DFT results

1. ordered InP$_{0.8}$Sb$_{0.2}$ (Cm, No. 8): HSE06 calculated widest gap near the Fermi level 0.709 eV, calculated gap between filled and empty levels 0.709 eV
2. CaPt$_2$GeSi(100) slab (P4/nmm, No. 129), 10.6-Å-thick slab: r2SCAN+SOC density of states within about 0.2 eV of the Fermi level 0.366 states/eV per atom
3. ordered Sc$_{0.125}$Ga$_{0.625}$Al$_{0.25}$N (Cm, No. 8), neutral N vacancy ($\mathrm{V_{N}}$) (site 1 of 8), 32-atom supercell, elemental reference states: HSE06 (remark: doubtful: it includes the strain energy of another functional's geometry) formation energy 4.56 eV
4. LaTe2S, sheet: r2SCAN lattice constant a 4.283 Å, height between the outermost atoms 8.902 Å
5. NdOI (P4/nmm, No. 129): rev-vdW-DF2 volume 24.6 Å³ per atom
6. Mg3Y3IrAgCu (P3), neutral Mg-on-Y antisite, 27-atom cell, from the pure elements: vdW-DF3-opt2 (remark: doubtful: it includes the strain energy of another functional's geometry) formation energy 0.84 eV
7. Ru$_3$Rh$_3$Co (R3m, No. 160): PBEsol density of states within about 0.4 eV of the Fermi level 1.182 states/eV per atom, spin polarisation near the Fermi level -6.70 %, largest spin moment on one atom 1.756 μB
8. Ti$_5$NbIr$_6$ (Immm, No. 71): r2SCAN+SOC density of states within about 0.4 eV of the Fermi level 0.567 states/eV per atom
9. CaCo$_2$SiP(100) slab (I4mm, No. 107), 3.8-Å-thick slab: v2-sregTM work function 4.05 eV
10. Fe$_{13}$Ge$_3$ (Pm$\bar{3}$m, No. 221), Fe-site Pt ($\mathrm{Pt_{Fe}}$) (site 1 of 4), 1/26 substitution: GAM (remark: doubtful: it includes the strain energy of another functional's geometry) substitution energy 0.34 eV
11. CaFeSn$_3$ (I4mm, No. 107), neutral Sn vacancy ($\mathrm{V_{Sn}}$) (2-fold site), 25-atom supercell, elemental reference states: AM05 (remark: doubtful: it includes the strain energy of another functional's geometry) formation energy 1.81 eV
12. Zr$_4$AlC$_2$Sb(11$\bar{2}$0) slab (P$\bar{6}$m2, No. 187), 5.0-Å-thick slab: PBEsol surface energy 2.05 J/m²
13. auricupride (AuCu$_3$), Cu-site Rh ($\mathrm{Rh_{Cu}}$), x_Rh = 4.17%: HSE06 density of states within about 0.4 eV of the Fermi level 0.229 states/eV per atom
14. Fe$_8$Co (I4/mmm, No. 139): WC density of states within about 0.4 eV of the Fermi level 0.859 states/eV per atom, spin polarisation near the Fermi level 14.32 %, largest spin moment on one atom 2.444 μB
15. ordered Cd$_{0.6}$Hg$_{0.4}$Se$_{0.4}$Te$_{0.6}$(010) slab (Cm, No. 8), 4.5-Å-thick slab: r2SCAN+SOC (remark: doubtful: it includes the strain energy of another functional's geometry) surface energy 0.19 J/m²
16. wurtzite InP (P6$_3$mc, No. 186), In-site Mo ($\mathrm{Mo_{In}}$), 1/18 substitution: PBEsol+DMFT largest lasting moment of a d shell in the paramagnet 0.915 μB, largest instantaneous moment of a d shell 1.832 μB